Calculated properties

formula	space group	system	functional	remark	highest Γ-point phonon frequency [cm^-1]
triclinic V4HCl	P-1	-	PET-OMat-S (machine-learned potential)	without LO-TO splitting	875
tetragonal ordered In0.5Al0.5N	I-42d	+3.6% biaxial strain parallel to (001), zero out-of-plane strain	PBEsol	without LO-TO splitting	619
hexagonal SnSSe	P63mc	+0.75% (0001) biaxial strain	PBE+D3	without LO-TO splitting	308
hexagonal RbBa2PCl2	P-6m2	-	PET-OMat-S (machine-learned potential)	without LO-TO splitting	253